First-principles data

tetragonal Hf4PdCu in #123 / r2SCAN / density of states within about 0.4 eV of the Fermi energy: 0.636 states/eV per atom
MnFeIr4Ga8 in C2/m / PBEsol / net magnetization: 0.37 μB/atom